Simulation summary

| Crystal | Space group | Functional | Result |
|---|---|---|---|
| BiIn2Au2 | Cmc2_1 | HSE06 hybrid DFT | calculated band gap E_g 0.00 eV |
| Ga2ScLa | Fm-3m | r2SCAN+D3(BJ)+SOC | D(E) averaged from about 0.4 eV below to about 0.4 eV above E_F 0.508 states/eV per atom |